Formula & Symmetry & System & Functional & Remark & ΔE_sub [eV] \\
\hline
BAl₃P₂As₂ & P3m1, #156 & substitutional silicon on the boron site, substitution level 1/4 & PET-OMAD-S (machine-learned potential) & - & -1.02 \\
TaWSe4 & P-6m2 & P substituting for Se (next to 3 W), under +0.5% of biaxial strain in the (0001) plane, 1 in 16 & PBE & doubtful: it includes the strain energy of another functional's geometry & 1.18 \\
In₃Ga₂AlN₆ & Cm, #8 & substitutional mercury on the gallium site (site 1 of 2), substitution level 1/6 & PBE & doubtful: it includes the strain energy of another functional's geometry & 4.30 \\
B20 NiSi & P213 & Pt substituting for Ni, 1 in 16 & PBEsol & - & 0.43 \\
In₄GaAs₂Sb₃ & Cm, #8 & substitutional aluminum on the indium site (site 3 of 4), substitution level 1/12 & PBEsol & - & -0.21 \\
CdO & Fm-3m & F substituting for O, 1 in 16 & PBE & doubtful & -1.42 \\
MgInAlO₄ & R3m, #160 & substitutional silicon on the aluminum site, substitution level 1/4 & PBEsol & - & 2.36 \\
hexagonal disilver oxide & - & substitutional lead on the silver site, substitution level 1/18 & PET-OMat-S (machine-learned potential) & - & -1.80 \\
IrSbS & Pmn2₁, #31 & substitutional boron on the sulfur site, substitution level 1/8 & PET-OMat-S (machine-learned potential) & - & 2.90 \\
HfNbC₂ & Pmmm, #47 & substitutional titanium on the hafnium site, +0.8% biaxial strain in the (100) plane (cubic {110}), 1 in 8 substituted & PBE & - & 0.35 \\
In₆P₅Sb & P1, #1 & substitutional tin on the phosphorus site (site 4 of 5), substitution level 1/15 & PET-OMAD-S (machine-learned potential) & - & 1.35 \\
CuPt-ordered InGaAs₂ & R3m, #160 & substitutional lead on the indium site, substitution level 1/7 & r2SCAN & doubtful & 1.53 \\
nevskite (bismuth monoselenide) & - & substitutional sulfur on the selenium site (site 1 of 3), substitution level 1/18 & SevenNet-0+D3(BJ) (machine-learned potential) & - & -0.08 \\
Hf₃ZrO₈ & Pmm2, #25 & substitutional yttrium on the hafnium site (site 1 of 2), substitution level 1/6 & LDA & doubtful & 2.63 \\
Ca₂SnPCl₃ & P4/mmm, #123 & substitutional selenium on the phosphorus site, substitution level 1/4 & PET-OMat-S (machine-learned potential) & - & -0.76 \\
SiO2 & P6322 & S substituting for O (site 2 of 2), 1 in 24 & SevenNet-l3i5 (machine-learned potential) & - & 4.29 \\
Na₃BP₂ & P2₁/c, #14 & substitutional germanium on the phosphorus site (site 2 of 2), substitution level 1/8 & MS2 & doubtful: it includes the strain energy of another functional's geometry & 2.32 \\
TaWMoN₃ & P3m1, #156 & substitutional phosphorus on the nitrogen site (next to 3 Mo and 3 Ta), substitution level 1/12 & PBEsol & doubtful: it includes the strain energy of another functional's geometry & 2.25 \\
NiSi₂ (nickel disilicide) & Fm3̄m, #225 & substitutional cobalt on the nickel site, substitution level 1/16 & PBEsol & doubtful & -0.68 \\
ZnSiN₂ (zinc silicon nitride) & P3m1, #156 & substitutional indium on the zinc site, substitution level 1/9 & LDA & - & 2.13 \\
PtHg₂GaPb₂ & R3̄m, #166 & substitutional iridium on the platinum site, substitution level 1/4 & PBE & - & 1.15 \\
CuZnSe₂ & R3m, #160 & substitutional gallium on the copper site, substitution level 1/7 & PBE & - & -1.69 \\
MnB₂ (manganese diboride) & P6/mmm, #191 & substitutional cobalt on the manganese site, substitution level 1/8 & PBE & doubtful: it includes the strain energy of another functional's geometry & 1.45 \\
2H-tantalum disulphide & - & substitutional selenium on the sulfur site, substitution level 1/16 & PBE+D3(BJ) & - & 0.53 \\